Computed values

PET-OMAD-S (machine-learned potential) gives rhombohedral C3N6Sc2 [R32] a Hill-averaged shear modulus G_H of 34.34 GPa, a Young's modulus (Voigt–Reuss–Hill average) of 91.61 GPa, an elastic modulus C11 of 99.69 GPa, an elastic modulus C12 of 52.36 GPa, an elastic modulus C13 of 85.89 GPa and an elastic modulus C33 of 328.4 GPa.

MS-PBEl gives the orthorhombic GeMg2O4(010) surface [Pbam] (t_film = 9.0 Å) a computed VBM–CBM gap of 3.60 eV. Measurements on GeMg2O4 (spinel, Fd-3m) find an optical gap of 5.1 eV (film, spectroscopic ellipsometry).

DFT (LDA) gives NbW6Mo5 [Immm] a mean density of states in a window of roughly ±0.4 eV centred on E_F of 0.507 states/eV per atom.

AM05 gives tetragonal Ge2HfTa2 [P4/mbm] a mean density of states in a window of roughly ±0.4 eV centred on E_F of 0.346 states/eV per atom.

DSH predicts that K2ScBiTe4 [P2/m] has a computed largest gap near E_F of 2.308 eV and a computed energy gap between occupied and unoccupied states of 2.308 eV.

DFT (r2SCAN) predicts that tetragonal AlCr4Nb5 [P4/mmm] has an average volume per atom of 15.1 Å3/atom.

HISS gives the hexagonal MoRu7(11-20) surface [P-6m2] (t_film = 5.4 Å) a computed VBM–CBM gap of 0.00 eV.

HSE03 gives the monoclinic Lu2MgO6Ti(010) surface [P21/c] (t_film = 5.5 Å) an electron affinity (EA) of 2.18 eV.

DFT-PBEsol predicts that the tetragonal BaPt4Si4(100) surface [I4/m] (t_film = 4.2 Å) has a work function of 4.56 eV.

r²SCAN+D3(BJ) predicts that a Hf-for-Ta substitution in wolframite-type O4ScTa (12.5% Hf doping) has a total magnetic moment per cell of 1 Bohr magnetons and a largest on-site spin moment of 0.180 Bohr magnetons.

DFT (r2SCAN) predicts that the orthorhombic C4Hf5N(010) surface [Immm] (t_film = 9.2 Å) has a mean nearest-neighbour (NN) spacing of 2.242 Å, a z_max − z_min of the slab's atomic positions of 6.954 Å and a smallest interatomic separation of 2.171 Å.

rVV10 predicts that a Se-for-S substitution (site 2 of 8) in trigonal Mo2S8TiV [P3m1] (1 in every 24 substituted) has a mean density of states in a window of roughly ±0.4 eV centred on E_F of 0.250 states/eV per atom, a spin polarization around the Fermi energy of -20.70 %, a total magnetic moment per cell of 2.601 Bohr magnetons and a largest on-site spin moment of 0.820 Bohr magnetons.

DFT (LDA) predicts that the orthorhombic Mg2O3Zn(010) surface [Ama2] (t_film = 7.9 Å) has a valence band maximum below the vacuum level of 6.07 eV.

HISS predicts that the (110) surface of Nb4Mo [I4/m] (10.3 Å film) has a computed VBM–CBM gap of 0.00 eV.

DFT (r2SCAN) predicts that a Na-for-Mg substitution in orthorhombic H4Mg2Ru [Cmcm] (1 in every 16 substituted) has a unit-cell parameter a of 7.012 Å, a lattice parameter b of 8.441 Å, a cell length c of 4.767 Å, an average distance from the dopant site to its 8 nearest neighbors of 2.377 Å and a volumetric strain based on volume per atom of 1.016 %.

WC gives an Ag-for-Pt substitution in CoO2Pt delafossite (1 in every 7 substituted) (remark: doubtful: the average over energy may be far from the value at the Fermi level itself, and can even change the other way) a mean density of states in a window of roughly ±0.4 eV centred on E_F of 0.310 states/eV per atom.

HSEsol predicts that a Pb-for-Nb substitution in orthorhombic NbPdSi [Pnma] (25% Pb doping) has a mean density of states in a window of roughly ±0.4 eV centred on E_F of 0.393 states/eV per atom.

hybrid DFT (HSE06) gives a S-for-Cl substitution in tetragonal Ag3Cl4Li [I-42m] (6.25% S doping) (remark: doubtful: the run may have ended in a false, metastable or unconverged electronic or spin state) a computed largest gap near E_F of 2.490 eV, a computed energy gap between occupied and unoccupied states of 0.000 eV, a total magnetic moment per cell of 0.001 Bohr magnetons and a largest on-site spin moment of 0.001 Bohr magnetons.

HSEsol predicts that a (110) thin film of GaY3Zn2 (about 8 Å thick, with indium in place of the outermost gallium) has a mean density of states in a window of roughly ±0.2 eV centred on E_F of 0.603 states/eV per atom.

r²SCAN+SOC gives a neutral vacancy on the Ba sublattice in tetragonal Ba2GaPd4Sb3 [P-4m2] (30-atom host supercell, chemical potentials taken from the elemental phases) (remark: doubtful: it includes the strain energy of another functional's geometry) an energy of formation of 3.90 eV.

hybrid DFT (HSE06) gives a Sc-for-Ir substitution (13-fold site) in tetragonal Ir3Si [I4/mcm] (1 in every 24 substituted) a ΔE_sub of -1.24 eV.

hybrid DFT (HSE06) predicts that the orthorhombic CdHgS2(100) surface [Pna21] (t_film = 3.6 Å) has a computed VBM–CBM gap of 2.29 eV.

DFT-PBEsol predicts that tetragonal Fe4RuSi7 [I4/mmm] (dopants close together) has a mean density of states in a window of roughly ±0.4 eV centred on E_F of 0.476 states/eV per atom and a pair interaction energy E_int (negative values indicate attraction) of 0.297 eV.

DFT-PBEsol gives a neutral vacancy on the O sublattice (site 2 of 4) in tetragonal GeO8Ti3 [P-4m2] (supercell size: 48 atoms) (remark: doubtful) a total magnetic moment per cell of 0.365 Bohr magnetons and a largest on-site spin moment of 0.038 Bohr magnetons.